Computed values

| Compound | Case | Functional | Remark | Result |
|---|---|---|---|---|
| a free-standing (0001) film of 6 cation layers cut from hexagonal (P-3m1) La2O3 | indexed on a 3.9 × 3.9 × 6.1 Å cell, 2×2 cell, bare, doped with 1 Al for La per 53 Å² cell, dopants in the second cation layer | r2SCAN+rVV10 | not checked against measurements | avg. effective CN of Al 4.0; mean distance from Al to its bonded neighbours 1.808 angstrom; average Bader charge on the aluminum atoms 2.46 e; change in bond vectors far from the dopant atoms (mean) 0.03 angstrom |
| a free-standing (100) film of 6 cation layers cut from polar orthorhombic (Pca21) ZrO2 | polar axis c, 1×2 cell, bare, doped with 1 Al for Zr and 1 F for O per 51 Å² cell, dopants in the second cation layer | r2SCAN+rVV10 | not checked against measurements | avg. effective CN of Al 4.9; mean distance from Al to its bonded neighbours 1.841 angstrom; average Bader charge on the aluminum atoms 2.51 e; average cation coordination of F 3; mean distance from F to its bonded neighbours 2.210 angstrom; average Bader charge on the fluorine atoms -0.86 e |